First-principles data

Q: What does PBEsol give for AuCuTe (space group Cmcm, no. 63) (remark: without LO-TO splitting)?
A: The highest optical phonon frequency at Γ is 208 1/cm.

Q: What does r2SCAN give for La₆ZrNbBi₁₀ (space group P3̄1m, no. 162)?
A: The cell volume per atom is 30 Å³ per atom.